Computed values

When tetragonal LaLiO₂ in P4/nmm, No. 129 is calculated with PBEsol, the volume is 14.2 Å³/atom.